DFT results

We ran v2-sregTM on Mo3Nb2Ta in P4/mmm and found that its density of states within about 0.2 eV of the Fermi energy is 0.618 states/eV per atom. We ran DFT (LDA) on a (100)-oriented surface of AlGaBaTe4 in P4/nbm (d_slab = 4.2 Å) and found that its computed minimum direct band gap is 1.694 eV. We ran HLE17 on ZnAgY4 in P4/mmm and found that its density of states within about 0.2 eV of the Fermi energy is 1.286 states/eV per atom. We ran DFT (PBEsol) on the (110) surface of GdPdBi in F-43m (11.8 Å film) and found that its specific surface energy is 1.14 J/m2. When GaSrN in P4/nmm is calculated with DFT (r2SCAN), the formation energy is -0.74 eV/atom. When a (110)-oriented surface of Al2SbBi in I-42d (d_slab = 13.3 Å) is calculated with DFT (r2SCAN), the computed band gap is 0.81 eV. When a (11-20)-oriented surface of ScYRb2S4 in P-3m1 (d_slab = 9.8 Å) is calculated with BEEF-vdW, the ionisation energy is 4.39 eV. When CuIr2O6 in P42/mnm is calculated with HISS, the density of states within about 0.4 eV of the Fermi energy is 0.315 states/eV per atom.